Formula  Space group  Case  Method  Remark  Result
ZrRhBi  F$\bar{4}$3m  p-type carriers  r2SCAN + SOC  The undoped crystal's own electrons and holes change the coefficient by 10 μV/K or more up to 10¹⁸ per cm³ at 900 K, and the second set's often at heavier doping and lower temperature too. Those values hang on the gap, and on giving electrons and holes the same relaxation time. HSE06 gives these bands a gap of 1.25 eV  600 K Seebeck coefficient when doped to 1e+18 carriers per cubic centimeter 613 uV/K; 600 K Seebeck coefficient when doped to 1e+19 carriers per cubic centimeter 416 uV/K; 600 K Seebeck coefficient when doped to 1e+20 carriers per cubic centimeter 228 uV/K; 600 K Seebeck coefficient when doped to 1e+21 carriers per cubic centimeter 96 uV/K
BaTe$_2$F$_{10}$  C2/c  conduction electrons  HSE06 + SOC  -  600 K Seebeck coefficient when doped to 1e+18 carriers per cubic centimeter -678 uV/K; 600 K Seebeck coefficient when doped to 1e+19 carriers per cubic centimeter -479 uV/K; 600 K Seebeck coefficient when doped to 1e+20 carriers per cubic centimeter -283 uV/K; 600 K Seebeck coefficient when doped to 1e+21 carriers per cubic centimeter -98 uV/K
SnV4O12  C2  holes  HSE06 + SOC  The holes are so heavy that they may hop rather than move in bands, which the calculation assumes  600 K Seebeck coefficient when doped to 1e+18 carriers per cubic centimeter 796 uV/K; 600 K Seebeck coefficient when doped to 1e+19 carriers per cubic centimeter 598 uV/K; 600 K Seebeck coefficient when doped to 1e+20 carriers per cubic centimeter 400 uV/K; 600 K Seebeck coefficient when doped to 1e+21 carriers per cubic centimeter 203 uV/K
BaCu2F8  C2  electrons  r2SCAN + SOC  The undoped crystal's own electrons and holes change the coefficient by 10 μV/K or more up to 10¹⁹ per cm³ at 900 K, and the second set's often at heavier doping and lower temperature too. Those values hang on the gap, and on giving electrons and holes the same relaxation time. r2SCAN usually makes a gap too narrow. HSE06 gives these bands a gap of 3.42 eV; The electrons are so heavy that they may hop rather than move in bands, which the calculation assumes  600 K Seebeck coefficient when doped to 1e+18 carriers per cubic centimeter -835 uV/K; 600 K Seebeck coefficient when doped to 1e+19 carriers per cubic centimeter -637 uV/K; 600 K Seebeck coefficient when doped to 1e+20 carriers per cubic centimeter -438 uV/K; 600 K Seebeck coefficient when doped to 1e+21 carriers per cubic centimeter -238 uV/K
elpasolite cesium sodium yttrium fluoride  -  conduction electrons  r2SCAN + SOC  -  600 K Seebeck coefficient when doped to 1e+18 carriers per cubic centimeter -484 uV/K; 600 K Seebeck coefficient when doped to 1e+19 carriers per cubic centimeter -289 uV/K; 600 K Seebeck coefficient when doped to 1e+20 carriers per cubic centimeter -117 uV/K
MgGe2O5  C2/c  holes  HSE06 + SOC  -  600 K Seebeck coefficient when doped to 1e+18 carriers per cubic centimeter 792 uV/K; 600 K Seebeck coefficient when doped to 1e+19 carriers per cubic centimeter 594 uV/K; 600 K Seebeck coefficient when doped to 1e+20 carriers per cubic centimeter 396 uV/K; 600 K Seebeck coefficient when doped to 1e+21 carriers per cubic centimeter 205 uV/K
BaAgVS$_4$  P2$_1$/m  p-type carriers  HSE06 + SOC  -  600 K Seebeck coefficient when doped to 1e+18 carriers per cubic centimeter 692 uV/K; 600 K Seebeck coefficient when doped to 1e+19 carriers per cubic centimeter 494 uV/K; 600 K Seebeck coefficient when doped to 1e+20 carriers per cubic centimeter 299 uV/K; 600 K Seebeck coefficient when doped to 1e+21 carriers per cubic centimeter 128 uV/K
Li$_2$IrIn  F$\bar{4}$3m  conduction electrons  r2SCAN + SOC  The undoped crystal's own electrons and holes change the coefficient by 10 μV/K or more up to 10²¹ per cm³ at 300 K, up to 10²¹ at 600 K and up to 10²¹ at 900 K, and the second set's often at heavier doping and lower temperature too. Those values hang on the overlap, and on giving electrons and holes the same relaxation time. HSE06 gives these bands no gap  600 K Seebeck coefficient when doped to 1e+18 carriers per cubic centimeter -10 uV/K; 600 K Seebeck coefficient when doped to 1e+19 carriers per cubic centimeter -10 uV/K; 600 K Seebeck coefficient when doped to 1e+20 carriers per cubic centimeter -10 uV/K; 600 K Seebeck coefficient when doped to 1e+21 carriers per cubic centimeter -9 uV/K
Na2S·5H2O  Cmcm  electrons  r2SCAN + SOC  -  600 K Seebeck coefficient when doped to 1e+18 carriers per cubic centimeter -475 uV/K; 600 K Seebeck coefficient when doped to 1e+19 carriers per cubic centimeter -280 uV/K; 600 K Seebeck coefficient when doped to 1e+20 carriers per cubic centimeter -111 uV/K
Ag2InAlTe4  I-4  electrons  HSE06 + SOC  -  600 K Seebeck coefficient when doped to 1e+18 carriers per cubic centimeter -323 uV/K; 600 K Seebeck coefficient when doped to 1e+19 carriers per cubic centimeter -151 uV/K; 600 K Seebeck coefficient when doped to 1e+20 carriers per cubic centimeter -85 uV/K
Cs2NaGaF6  R-3m  electrons  HSE06 + SOC  -  600 K Seebeck coefficient when doped to 1e+18 carriers per cubic centimeter -489 uV/K; 600 K Seebeck coefficient when doped to 1e+19 carriers per cubic centimeter -293 uV/K; 600 K Seebeck coefficient when doped to 1e+20 carriers per cubic centimeter -121 uV/K
calcium orthostannate  Cmce  conduction electrons  r2SCAN + SOC  -  600 K Seebeck coefficient when doped to 1e+18 carriers per cubic centimeter -478 uV/K; 600 K Seebeck coefficient when doped to 1e+19 carriers per cubic centimeter -283 uV/K; 600 K Seebeck coefficient when doped to 1e+20 carriers per cubic centimeter -114 uV/K
InSnF$_3$  Cm  p-type carriers  r2SCAN + SOC  -  600 K Seebeck coefficient when doped to 1e+18 carriers per cubic centimeter 570 uV/K; 600 K Seebeck coefficient when doped to 1e+19 carriers per cubic centimeter 373 uV/K; 600 K Seebeck coefficient when doped to 1e+20 carriers per cubic centimeter 186 uV/K; 600 K Seebeck coefficient when doped to 1e+21 carriers per cubic centimeter 59 uV/K
Pt$_2$Sc$_2$O$_7$  Fd$\bar{3}$m  p-type carriers  HSE06 + SOC  -  600 K Seebeck coefficient when doped to 1e+18 carriers per cubic centimeter 809 uV/K; 600 K Seebeck coefficient when doped to 1e+19 carriers per cubic centimeter 610 uV/K; 600 K Seebeck coefficient when doped to 1e+20 carriers per cubic centimeter 412 uV/K; 600 K Seebeck coefficient when doped to 1e+21 carriers per cubic centimeter 214 uV/K
BaC2S2O6F6  C2/c  holes  r2SCAN + SOC  The holes are so heavy that they may hop rather than move in bands, which the calculation assumes  600 K Seebeck coefficient when doped to 1e+18 carriers per cubic centimeter 805 uV/K; 600 K Seebeck coefficient when doped to 1e+19 carriers per cubic centimeter 606 uV/K; 600 K Seebeck coefficient when doped to 1e+20 carriers per cubic centimeter 408 uV/K; 600 K Seebeck coefficient when doped to 1e+21 carriers per cubic centimeter 206 uV/K
LaCuS$_2$  P2$_1$/c  p-type carriers  r2SCAN + SOC  -  600 K Seebeck coefficient when doped to 1e+18 carriers per cubic centimeter 580 uV/K; 600 K Seebeck coefficient when doped to 1e+19 carriers per cubic centimeter 384 uV/K; 600 K Seebeck coefficient when doped to 1e+20 carriers per cubic centimeter 203 uV/K; 600 K Seebeck coefficient when doped to 1e+21 carriers per cubic centimeter 98 uV/K